{"compound": "orthorhombic ordered PbSe0.25Te0.75", "space_group": "Pmmm, no. 47", "system": "point defect Ga_Pb (site 2 of 3), 1 in 16", "method": "r2SCAN+SOC", "computed HOMO-LUMO gap [eV]": 0.000}
{"compound": "wolframite-type InVO4", "space_group": "P2/c", "system": "Te substituting for V, 1 in 4", "method": "PBE0", "computed HOMO-LUMO gap [eV]": 2.883, "total spin magnetic moment of the cell [Bohr magnetons]": 1, "maximum site-projected spin moment [Bohr magnetons]": 0.820}
{"compound": "orthorhombic Zn2VO4", "space_group": "Imma, no. 74", "system": "point defect Al_Zn (6-fold site), 1 in 8", "method": "HSE06", "computed HOMO-LUMO gap [eV]": 0.000, "total spin magnetic moment of the cell [Bohr magnetons]": 5, "maximum site-projected spin moment [Bohr magnetons]": 1.064}
{"compound": "hexagonal BaAl2O4", "space_group": "P6322, no. 182", "system": "point defect Pb_Al, 8.33% Pb", "method": "DD-r2SCANH", "computed HOMO-LUMO gap [eV]": 3.410, "total spin magnetic moment of the cell [Bohr magnetons]": 1, "maximum site-projected spin moment [Bohr magnetons]": 0.204}
{"compound": "hexagonal-diamond Ge", "space_group": "P63/mmc", "system": "Be substituting for Ge, 6.25% Be", "method": "HSE06", "computed HOMO-LUMO gap [eV]": 0.000}
{"compound": "monoclinic Sn3Ge4Se2Te5", "space_group": "Cm, no. 8", "system": "point defect Ga_Sn (site 2 of 3), 1 in 9", "method": "PBEsol", "computed HOMO-LUMO gap [eV]": 0.000}
{"compound": "orthorhombic CdHg6SeTe6", "space_group": "Imm2, no. 44", "system": "point defect Tl_Hg (site 1 of 3), 1 in 12", "method": "HSE06", "computed HOMO-LUMO gap [eV]": 0.000}
{"compound": "Mg3Ta6O11", "space_group": "P-3m1", "system": "Br substituting for O (next to 4 Ta), 1 in 22", "method": "HSE06", "computed HOMO-LUMO gap [eV]": 0.000}